Simulation summary

PET-OMat-S+D3(BJ) (machine-learned potential) run on trigonal InSiS₃ [P-31m] (remark: without LO-TO splitting) finished: highest-frequency Γ mode without LO–TO splitting = 609 cm-1
DD-RSH-CAM run on orthorhombic Al₃PAsSb [C222₁] finished: theoretical minimum vertical band gap = 1.823 eV
LDA run on AlB3P2Sb2 [Cmm2], at 3 GPa finished: lowest q = 0 optical phonon frequency ν_opt (minus sign if imaginary) = 103.6 cm-1
PBEsol run on orthorhombic hafnium zirconium titanium silicide Hf₂ZrTiSi₂ [Fmm2] finished: resistivity ρ at 300 K = 24.1 μΩ-cm
PBEsol run on monoclinic AlB₃PAs₃ [Pm] finished: DOS near EF (about ±0.2 eV) = 0.059 states/eV per atom, Voigt–Reuss–Hill shear modulus = 81.19 GPa, E_VRH = 197.7 GPa, isotropic Poisson ratio (VRH) = 0.217, HV (empirical estimate) = 12.26 GPa, longitudinal sound velocity vl (polycrystalline) = 7.216 km s⁻¹
MS-PBEl run on tetragonal La₄GeP [P4/mmm] (remark: doubtful: it includes the strain energy of another functional's geometry) finished: enthalpy of formation = -0.79 eV per atom
rVV10 run on monoclinic Nb₂TaTe₆H₃ [Cm] (remark: without LO-TO splitting) finished: highest-frequency Γ mode without LO–TO splitting = 926 cm-1
vdW-DF-cx run on trigonal cesium indium scandium sulfide Cs₂InScS₄ [P-3m1] finished: volume = 25.7 Å3/atom